First-principles data

compound  symmetry  method  result
V$_{2}$Si$_{2}$O$_{7}$  Fd$\bar{3}$m, No. 227  r2SCAN+U  minimum Si–O interatomic distance 1.76 angstrom; minimum V–O interatomic distance 1.98 angstrom
BaCe2ZnP4  Cmcm  r2SCAN+rVV10  mean Ba Bader volume 27.2 Å3; mean Ce Bader volume 19.7 Å3; mean Zn Bader volume 13.9 Å3; mean P Bader volume 29.5 Å3
Mg2Nb2Ir3  R-3m  DFT (r2SCAN)  CIE 1976 lightness 75; CIE a* 2; b* value 0.00; colour coordinate C* (CIELAB) 2
Zr$_{3}$Cu$_{2}$Zn$_{3}$  P$\bar{6}$2m, No. 189  DFT (r2SCAN)  density of states at the Fermi level 0.94 per eV per atom
SrY5In3  P63/mcm  DFT (r2SCAN)  density of states at the Fermi level 0.44 per eV per atom
CaLa$_{5}$Ir$_{4}$  C2/m, No. 12  DFT (r2SCAN)  Re(ε) at 633 nm 7.1; optical dielectric constant (imaginary part, 633 nm) 17
W$_{2}$Ir$_{2}$PtB$_{5}$  Imm2, No. 44  DFT (r2SCAN)  Re(ε) at 633 nm 2.1; optical dielectric constant (imaginary part, 633 nm) 23
CsK$_{5}$Ru$_{2}$O$_{9}$  Pnma, No. 62  hybrid DFT (HSE06)  calculated energy band gap 2.06 eV
Y$_{2}$Sc$_{4}$Se$_{9}$  P$\bar{3}$c1, No. 165  r2SCAN+rVV10  valence-band separation E$_{v1}$ − E$_{v2}$ 0.02 eV
Zr$_{4}$AgIn$_{5}$  P4/mmm, No. 123  DFT (r2SCAN)  mean imaginary dielectric constant ε₂ due to interband transitions at wavelengths of 800 to 2500 nm 22
Ag4BiP10  R3m  DFT (r2SCAN)  zz component of the Bi electric-field-gradient tensor in its principal axis system -34.9 ×10²¹ V/m²; bismuth electric field gradient (EFG) asymmetry parameter 0.00; magnitude of the Bi quadrupole coupling constant 356 MHz; highest-frequency Bi NQR line 59.3 MHz
KCuTiSe$_{2}$S  P2$_{1}$/m, No. 11  r2SCAN+SOC  valence-band spin-splitting energy 0.00 meV; coefficient α of the SOC-induced valence-band spin splitting 0.00 eV Å; CB spin splitting 0.00 meV; SOC-induced spin-splitting parameter α (conduction band) 0.00 eV Å
BiCoO$_{3}$  Pnma, No. 62  r2SCAN+U  Bi 6s orbital occupancy per atom 1.8; occupied Bi 6s band centre relative to the VBM -8.62 eV; Bi 6p orbital occupancy per atom 1.3; occupied Bi 6p band centre relative to the VBM -4.18 eV; Co 3d orbital occupancy per atom 6.8; occupied Co 3d band centre relative to the VBM -5.07 eV
TmSb  Fm$\bar{3}$m, No. 225  r2SCAN+rVV10  Im ε$_{inter}$ at ħω = 3 eV 11; Im ε$_{inter}$ at ħω = 5 eV 13
K$_{2}$TlScF$_{6}$  R$\bar{3}$, No. 148  DFT (r2SCAN)  formation energy -3.31 eV per atom
Np$_{2}$O$_{2}$S  P$\bar{3}$m1, No. 164  DFT (r2SCAN)  formation energy -3.15 eV per atom
AlCrRhO6  P42nm  DFT (r2SCAN)  O 2p orbital occupancy per atom 4.9; occupied O 2p band centre relative to E$_{F}$ -3.71 eV
monoclinic Ba₄BiAsBr₂  P2/m, monoclinic  r2SCAN shifted to the HSE06 gap+SOC  calculated offset of the absorption onset above the band gap 0.17 eV; direct absorption edge (α = 10 μm⁻¹) 1.95 eV; direct optical absorption coefficient α at λ = 589 nm 13 per μm; ideal PCE at 0.5 μm absorber thickness (direct transitions only) 27.4 %
SrIn$_{2}$Sn$_{2}$  I4/mmm, No. 139  DFT (r2SCAN)  magnitude of the In quadrupole coupling constant 147 MHz; highest-frequency In NQR line 24.5 MHz; zz component of the Sn electric-field-gradient tensor in its principal axis system -14.4 ×10²¹ V/m²; tin electric field gradient (EFG) asymmetry parameter 0.00
BiHg$_{4}$S$_{2}$Cl$_{5}$  P2$_{1}$, No. 4  r2SCAN+rVV10  valence-band separation E$_{v1}$ − E$_{v2}$ 0.04 eV
PbMnIn$_{2}$I$_{6}$  R3, No. 146  r2SCAN+U+rVV10 shifted to the HSE06 gap  refractive index in the long-wavelength limit 2.41; clamped-ion dielectric permittivity ε(∞) 5.78; refractive index n (λ = 589 nm) 2.62; long-wavelength birefringence 0.071; Δn(589 nm) 0.096; V$_{d}$ 7.6
CoPd$_{2}$Te$_{4}$  C2/m, No. 12  DFT (r2SCAN)  plasma energy ħω_p 3.43 eV; rms electron group velocity at E$_{F}$ 4.24 ×10⁵ m/s; bulk resistivity × electron mean free path 19.1 ×10⁻¹⁶ Ω m²; lowest plasma frequency ω$_{p}$ 2.94 eV; largest principal plasma frequency 4.01 eV; ρ$_{0λ}$ along the best axis 14.3 ×10⁻¹⁶ Ω m²
CaAu$_{7}$In$_{2}$Si$_{2}$  C2/m, No. 12  DFT (r2SCAN)  Fermi-level DOS projected onto Ca 3d orbitals (per eV per Ca atom) 0.38; Fermi-level DOS projected onto Au 5d orbitals (per eV per Au atom) 0.073; Fermi-level DOS projected onto In 5s orbitals (per eV per In atom) 0.12; Fermi-level DOS projected onto In 5p orbitals (per eV per In atom) 0.56; Fermi-level DOS projected onto Si 3p orbitals (per eV per Si atom) 0.24
TlNpSnCl6  P-31c  r2SCAN+U  saturation magnetisation μ_0M_s 0.15 T
Sr2Pt2Sn3  C2/m  DFT (r2SCAN)  mean Sr Bader volume 19.7 Å3; mean Pt Bader volume 28.4 Å3; mean Sn Bader volume 26.4 Å3
NaCmCl4  P-1  r2SCAN+rVV10  per-atom curium 6d orbital population (occupied states) 1.7; per-atom curium 5f orbital population (occupied states) 7.1; ε_5f − E$_{VBM}$ (Cm, occupied states) -1.24 eV; Cl 3p orbital occupancy per atom 5.5; occupied Cl 3p band centre relative to the VBM -1.51 eV
Ra2AmS6  P42/nmc  hybrid DFT (HSE06)  calculated energy band gap 0.86 eV
CdIn$_{2}$TiO$_{6}$  R3, No. 146  r2SCAN shifted to the HSE06 gap  direct absorption edge (α = 1 μm⁻¹) 3.87 eV; calculated offset of the absorption onset above the band gap 0.29 eV; direct absorption edge (α = 10 μm⁻¹) 4.45 eV; direct optical absorption coefficient α at λ = 589 nm 0.00 per μm; ideal PCE at 0.5 μm absorber thickness (direct transitions only) 0.1 %
BaAgSn$_{2}$  Cmcm, No. 63  DFT (r2SCAN)  unscreened Drude plasma frequency ħω_p 4.18 eV; minimum principal-axis bare plasma energy ħω_p,min 1.86 eV; lowest-energy plasmon 10.71 eV; total solar absorptance of an opaque surface 47 %; visible transmittance T$_{vis}$ at a film thickness of 10 nm 32 %; spectral width of the hyperbolic regime 0.00 eV
SrYIn2  P4/mmm  DFT (r2SCAN)  Y 4d orbital occupancy per atom 2.0; occupied Y 4d band centre relative to E$_{F}$ -1.84 eV; In 5s orbital occupancy per atom 1.4; occupied In 5s band centre relative to E$_{F}$ -5.48 eV; In 5p orbital occupancy per atom 2.5; occupied In 5p band centre relative to E$_{F}$ -1.66 eV
KCu5V3O13  P-1  r2SCAN+U  formation energy relative to the convex hull 3 meV atom⁻¹; mass density 4.50 g cm⁻³
CuIn2Se4  C2/m  r2SCAN+rVV10  plasma energy ħω_p 2.56 eV; rms electron group velocity at E$_{F}$ 5.69 ×10⁵ m/s; bulk resistivity × electron mean free path 44.0 ×10⁻¹⁶ Ω m²; lowest plasma frequency ω$_{p}$ 0.53 eV; largest principal plasma frequency 3.28 eV; ρ$_{0λ}$ along the best axis 28.0 ×10⁻¹⁶ Ω m²